formula  space group  case  method  remark  result
Ca1 Si1  #63  interstitial silicon (Siᵢ)  PBEsol + dilute-defect thermodynamics  not checked against measurements  E_f,eff (low T, stoichiometric composition) 2.49 eV
Hf1 O2  #29  substitutional aluminum impurity at the hafnium site (AlHf), charge 0, spin 1/2, about C1 symmetry, nucleus: Hf with 7 O at 2.04 to 2.27 Å, 3.69 Å from the atom with the most spin  r²SCAN on HSE06 geometries  a lower, rearranged state exists; the electron may be partly the host's own  Voronoi atomic spin population ρ -0.001 electrons
Rh self-diffusion along the Σ3 (112)[1-10] symmetric tilt grain boundary in fcc Rh  -  -  r2SCAN  this method missed its lab check  Rh monovacancy formation energy 1.56 eV; self-interstitial formation energy E_f^SIA of Rh 2.86 eV
Si₂H₆* → 2 SiH₃* on O-precovered Ru(0001) (5.9 O/nm²)  -  supercell area of 1.02 nm²  harmonic transition-state theory on r²SCAN+rVV10//rev-vdW-DF2  the same calculation in rev-vdW-DF2 missed its lab check on clean surfaces' barriers; an adsorbate has partly split; it may split as it lands  log10 of the forward rate coefficient in s⁻¹ at 200 °C 6.3; log10 of the forward rate coefficient in s⁻¹ at 300 °C 7.5; log10 of the forward rate coefficient in s⁻¹ at 400 °C 8.3
interstitial H near the interface of SiO2 on the polar faces of GaN  -  5.0 Å into the GaN from interface 1, the Ga face, (0001), of GaN against SiO2, bonded to 1 N at charge +1, bonded to 3 Ga at charge -1  HISS  one site in one model; the same calculation in HSE06 missed its lab check  effective correlation energy U_eff at charge state 0 -1.96 eV
gas-phase dissociative ionization e⁻ + Ni(MeCp)F → Ni(MeCp) + F⁺ + 2 e⁻  -  -  r²SCAN-D4//ωB97X-D3(BJ)  not checked against measurements  reaction threshold energy from thermochemistry at 0 K 23.12 eV
β-Si₃N₄(0001) slab carrying 6.0 OH and 6.0 NH surface groups per nm²  -  (1,3-cyclohexadiene)(p-cymene)ruthenium adsorbed, surface cell area 1.50 nm²  transition-state theory on HSE06-D3(BJ)//r²SCAN+rVV10  not checked against measurements; the slab has a lower form  Arrhenius activation energy Ea,des for desorption of the intact molecule, T = 250 °C 0.79 eV; base-10 logarithm of the rate constant for desorption of the intact molecule in s⁻¹ at 150 °C 9.1; base-10 logarithm of the rate constant for desorption of the intact molecule in s⁻¹ at 250 °C 10.9; base-10 logarithm of the rate constant for desorption of the intact molecule in s⁻¹ at 350 °C 12.1; base-10 logarithm of the rate constant for desorption of the intact molecule in s⁻¹ at 450 °C 13.0
the reaction IrI* → Ir* + I* on Ir(111)  -  -  r²SCAN+rVV10//rev-vdW-DF2  the same calculation in rev-vdW-DF2 missed its lab check  reaction barrier measured from the adsorbed reactant 0.41 eV
B at an interstitial site in the Σ3(111)[1-10] symmetric tilt grain boundary of bcc Mo  -  0 K tensile test normal to the GB at fixed cross section, one B solute per 0.17 nm² of GB, bicrystal model with 30 sites, 4.5 Å smallest width and 14 Å GB spacing, elongation relative to the clean bicrystal, tension positive  r2SCAN  -  normal stress at 0% strain -11.6 GPa; normal stress at 3% strain 2.0 GPa; normal stress at 6% strain 13.0 GPa; normal stress at 9% strain 21.5 GPa; normal stress at 12% strain 27.0 GPa; normal stress at 15% strain 30.9 GPa
Bi1 Cu1  #51  r2SCAN-relaxed structure, b < a < c  HSE06 + Boltzmann transport with a constant mean free path  not checked against measurements; without dispersion, so weakly bound layers or chains may lie too far apart  Δρ⊥/ρ0 (orbital, averaged over three axes, Bλ = 100 T·nm) 4.1 %; Δρ⊥/ρ0 (orbital, averaged over three axes, Bλ = 1000 T·nm) 71 %; orbital LMR at B × MFP = 100 T nm (mean of three axes) 1.9 %; orbital LMR at B × MFP = 1000 T nm (mean of three axes) 23 %
a-In-Zn-O (cation ratio In:Zn = 2:1)  -  O atom (bonded to 3 In and 1 Zn; 3.82 Å from the defect) at an O vacancy holding two H (charge 0; as two H on metals; the missing O was bonded to 2 In and 2 Zn; nearest metals In at 2.1 Å, Zn at 2.2 Å, Zn at 2.3 Å, In at 2.3 Å and Zn at 3.3 Å)  LAK on r²SCAN geometries  such values missed their lab check; a learned potential made the glass  ¹⁷O NMR quadrupolar coupling parameter C_Q 2.90 MHz
InGaZnO4  P2/m  Al on Ga's site next to a vacancy of Zn, Ga and Zn ordered in rows, charge -1, spin 1/2, about C1 symmetry, nucleus: In with 6 O at 2.10 to 2.26 Å, 4.64 Å from the atom with the most spin  r²SCAN on HSE06 geometries  this charge is never the stable one  CQ(¹¹⁵In) 206 MHz; Voronoi atomic spin population ρ 0.000 electrons
h-ZrRuP  #189  r2SCAN-relaxed structure  r²SCAN + Boltzmann transport with a constant mean free path  not checked against measurements  Δρ⊥/ρ0 (orbital, averaged over three axes, Bλ = 100 T·nm) 2.6 %; Δρ⊥/ρ0 (orbital, averaged over three axes, Bλ = 1000 T·nm) 58 %; orbital LMR at B × MFP = 100 T nm (mean of three axes) 1.3 %; orbital LMR at B × MFP = 1000 T nm (mean of three axes) 27 %
oxidation by H₂O₂ in water of the Si–Ge bond in SiGe under native oxide (modeled as a Si(OSiH₃)₃-GeH₃ cluster)  -  stepwise oxidation mechanism, 3 additional explicit waters, etchant concentration 1 mol/L  ωB97M-V/C-PCM//B3LYP-D4  this method missed its lab check; ωB97M-V's barriers for Ge and SiGe are far above those from measured etch rates  free energy of activation ΔG_act (25 °C, max. rise from reactants or any prior minimum) 115.7 kJ/mol; log10 of the Eyring rate constant per bond (s⁻¹) at 25 °C and 1 M etchant -7.5
near-interface C dangling bond with three Si back-bonds at SiO₂ on both polar faces of 4H-SiC, in model 2  -  0.9 Å into the 4H-SiC from its (000-1) carbon-face interface with SiO₂ (interface 2)  HSE06  one site in one model; this method failed its lab check  effective correlation energy U_eff at charge state 0 2.03 eV
amorphous SiO₂ surface with an OH density of 4.1 nm⁻²  -  TaCl5 adsorbed on a full inhibitor layer of (dimethylamino)trimethylsilane (bound by SiMe3(NMe2) + H* → SiC3H9* + C2H7N; 2.8 per nm²), surface cell area 1.45 nm²  optB88-vdW//r²SCAN+rVV10  not checked against measurements; one patch of a glass that a learned potential made; the slab has a lower form  energy of molecular adsorption, with negative values meaning bound -0.73 eV
reaction W(C₂H₄)(CO)₅(g) + e⁻ → W(CO)₅(g) + C₂H₄⁺(g) + 2e⁻  -  -  ωB97M-V//ωB97X-D3(BJ)  not checked against measurements  reaction threshold energy from thermochemistry at 0 K 11.72 eV
the aqueous cleavage of the Sn-O bond of Sn(OH)2F-OSn(OH)3 (a cluster model of SnO2) by water  -  3 further explicit waters, in pure water, hydrolysis  ωB97M-V/SMD//B3LYP-D4  this method missed its lab check; the metal has fewer neighbors than in many solids, so may react far more easily than its film; the metal may hold too few waters; ωB97M-V's barriers on metals are below measured ones; forms with a further bridge, which can be much lower, were left out  in vacuo electronic energy contribution to the free energy of activation at 25 °C 9.5 kJ/mol; contribution of implicit solvation to the free energy of activation at 25 °C 36.1 kJ/mol; ΔZPE term of the free-energy barrier ΔG‡ at 25 °C -2.2 kJ/mol; thermal enthalpy term ΔH‡_therm of the Gibbs energy of activation at 25 °C -1.8 kJ/mol; entropy term (-TΔS) of the free energy barrier at 25 °C 2.9 kJ/mol
amorphous Al₂O₃ surface with an OH density of 7.2 nm⁻²  -  H2 adsorbed on a full inhibitor layer of ethanol (bound by EtOH + OH* → C2H5O* + H2O; 5.4 per nm²), 1.11 nm² surface unit cell, gas-phase pressure of 10 Pa  transition-state theory on HSE06-D3(BJ)//r²SCAN+rVV10  r2SCAN+rVV10 missed its lab check on layers' densities and losses; one patch of a glass that a learned potential made; the reference surface relaxed to a lower form; the slab has a lower form  base-10 logarithm of the equilibrium fractional coverage of the intact adsorbate at 250 °C, without reactions -8.9
clean Cu(111) surface  -  N atom (bonded to N and 2 C, and to Cu of the surface) of intact adsorbed Me2NNH2, adsorbate coverage of 1.14 per nm²  r²SCAN+rVV10  -  N-N bond distance 1.46 Å; d_min(N–C) 1.46 Å; largest bonded N–C distance 1.47 Å; distance from adsorbate N to the bonded surface Cu atom 2.22 Å; height h above the top non-H atom of the adsorbate-free slab 2.3 Å
Al3 Ba3 Ga2  #194  r2SCAN-relaxed structure  r²SCAN + spin-orbit coupling  -  G/A (ballistic) across (0001) 0.223 ×10¹⁵ S/m²; G/A (ballistic) across (10-10) 0.228 ×10¹⁵ S/m²; G/A (ballistic) across (11-20) 0.229 ×10¹⁵ S/m²; G/A (ballistic) across (10-11) 0.237 ×10¹⁵ S/m²
P21/c ZrO₂ with 3.12% of the cations replaced by Ba, charge-balanced by O vacancies at 1.56% site concentration  -  in-plane cell vectors of the polar phase's (111) plane scaled by +1% biaxial strain, own orientation of lowest energy, one special quasi-random Zr₃₁BaO₆₃ cell  r²SCAN+rVV10  not checked against measurements  calculated Eg (counting any defect levels) 4.26 eV
the aqueous cleavage of the B-O bond of B(OH)2-OSi(OH)3 (a cluster model of borosilicate glass) by H3PO4  -  3 further explicit waters, etchant at 1 mol/L, associative path  ωB97M-V/SMD//B3LYP-D4  this method missed its lab check  Gibbs free energy of association of the separated reactants into the reactant complex at 25 °C 19.2 kJ/mol; G(TS1) − G(separated reactants) for B–O formation at 25 °C 36.8 kJ/mol; relative Gibbs energy of the intermediate adduct (25 °C, separated reactants taken as zero) 32.6 kJ/mol; G(TS2) − G(separated reactants) for B–O bond breaking with H transfer at 25 °C 51.5 kJ/mol; G_rel of the product complex (25 °C, reference: infinitely separated reactants) 25.4 kJ/mol
the gas-phase dissociative ionization e⁻ + SiH2(NMe3) → SiH(NMe3)⁺ + H + 2 e⁻  -  -  PBE0-D3(BJ)//ωB97X-D3(BJ)  not checked against measurements  reaction threshold energy from thermochemistry at 0 K 9.21 eV